Simulation summary

- (0001)-oriented wurtzite AlN between shorted (111)-oriented aluminum electrodes, 10 cation planes thick, fcc Al strained to fit the film, abrupt single-domain model, at the interface that the polarization points toward: r²SCAN+rVV10 (remark: not checked against measurements; an electrode reconstructed) interfacial density of contacts between film Al and electrode Al atoms 12.0 per nm², d_min(film Al–electrode Al) 2.68 angstrom, mean interfacial contact distance d(Al–Al) between film and electrode 2.78 angstrom